Relaxed structures from a DFT study of the gas-phase abstraction Pt(acac)2 + O → Pt(CH3C(O)CHC(CH2)O)(acac) + OH; acac: acetylacetonate

They can include metastable forms and fragments. Learned potentials proposed many of the starting structures.

The products' complex (10 C, 14 H, 5 O and 1 Pt atoms, triplet), relaxed in ωB97X-D3(BJ):
30
pbc="F F F"
Pt 0.789 -1.269 -0.185
C -1.006 -2.754 3.301
H -1.96 -2.736 3.831
H 0.677 -2.856 -1.983
H -0.169 -3.328 3.704
C -0.836 -2.039 2.072
O 0.34 -2.131 1.54
C -1.954 -1.321 1.587
H -2.851 -1.388 2.203
C -2.074 -0.541 0.412
C -3.407 0.109 0.11
H -3.814 -0.335 -0.812
H -4.134 -0.019 0.923
H -3.25 1.18 -0.082
O -1.174 -0.322 -0.447
C 1.952 1.083 -3.535
H 2.769 0.444 -3.904
H 2.234 2.138 -3.644
H 1.066 0.875 -4.154
C 1.645 0.716 -2.106
O 1.343 -0.519 -1.951
C 1.718 1.696 -1.108
H 1.994 2.698 -1.435
C 1.502 1.524 0.276
C 1.679 2.702 1.201
H 1.946 3.622 0.665
H 0.744 2.859 1.76
H 2.464 2.464 1.935
O 1.172 0.446 0.858
O 0.594 -2.998 -1.031

The reactants' complex (10 C, 14 H, 5 O and 1 Pt atoms, triplet), relaxed in ωB97X-D3(BJ):
30
pbc="F F F"
Pt -0.157 -0.032 -0.041
C 1.481 -0.186 3.895
H 1.967 -1.015 4.426
H 2.143 0.694 3.945
H 0.527 0.07 4.375
C 1.252 -0.506 2.442
O 0.31 0.137 1.891
C 2.109 -1.434 1.8
H 2.844 -1.936 2.429
C 2.056 -1.833 0.442
C 3.071 -2.818 -0.073
H 3.518 -3.412 0.735
H 2.604 -3.477 -0.818
H 3.872 -2.249 -0.571
O 1.241 -1.4 -0.427
C -1.72 0.178 -3.988
H -0.77 0.381 -4.506
H -2.521 0.776 -4.441
H -1.942 -0.892 -4.118
C -1.549 0.469 -2.518
O -0.618 -0.203 -1.964
C -2.383 1.41 -1.892
H -3.131 1.898 -2.517
C -2.345 1.782 -0.538
C -3.313 2.815 -0.018
H -4.001 3.171 -0.796
H -2.745 3.666 0.387
H -3.89 2.381 0.812
O -1.548 1.33 0.347
O 3.636 0.234 1.302
